Simulation summary

tetragonal (P42/nmc) ZrO2 with In on 6.25% of the cation sites and compensating vacancies on 1.56% of the O sites, clamped to the polar phase's (111) plane at +2% biaxial strain, in its own lowest orientation, one quasi-random Zr30In2O63 cell; r2SCAN+rVV10 (remark: the tetragonal cell is distorted, and is tetragonal only on average); average bond length of In: 2.177 angstrom